| Compound | Space group | System | Method | Result |
|---|---|---|---|---|
| MoNb2N3 | #8 | - | BEEF-vdW | density of states within about 0.2 eV of the Fermi level 0.368 states/eV per atom |
| VCu3 | #139 | fixed VNi3 cell | PBEsol | theoretical band gap 0.00 eV |